Computed values

When Rh deposition on a Rh(111) substrate by thermal ALD with sequential CpRh(η2-C2H4)2 and O3 exposures (doses: 10 Pa for 2 s then 100 Pa for 10 s, with 5 s purges) is calculated with a mean-field microkinetic model on RPBE//rev-vdW-DF2 (worse than guessing on published processes) (remark: this model missed its lab check; depends on steps whose barriers are unknown; the model has no sink for the precursor's carbon, so any that stays limits growth; no growth of Rh, with solid RhO2 favoured; that may be false, as this functional puts deposition too far uphill), the net growth per cycle (GPC) of Rh at 100 °C is 0.00 atoms/nm², the net growth per cycle (GPC) of Rh at 200 °C is 0.00 atoms/nm² and the net growth per cycle (GPC) of Rh at 300 °C is 0.00 atoms/nm².
We ran a mean-field microkinetic model on RPBE//rev-vdW-DF2 (worse than guessing on published processes) on plasma-free, thermal ALD of MnP-type RhSi on its own Si-terminated (011) face (indexed with b < a < c), dosing [RhCl(CO)2]2 before SiH4 (doses: 10 Pa for 2 s then 100 Pa for 10 s, with 5 s purges) (remark: this model missed its lab check; growth from the precursor alone may be false; the model has no sink for the precursor's carbon, so any that stays limits growth; some by-products' volatility is assumed; saturation is unsure, as dense layers rebuild the surface; self-limited growth; the amount may depend on the film's assumed reach) and found that its net growth per cycle (GPC) of Rh at 200 °C is 9.5 atoms/nm², its net growth per cycle (GPC) of Si at 200 °C is 9.8 atoms/nm², its net growth per cycle (GPC) of Rh at 300 °C is 20 atoms/nm², its net growth per cycle (GPC) of Si at 300 °C is 27 atoms/nm², its net growth per cycle (GPC) of Rh at 400 °C is 22 atoms/nm² and its net growth per cycle (GPC) of Si at 400 °C is 30 atoms/nm².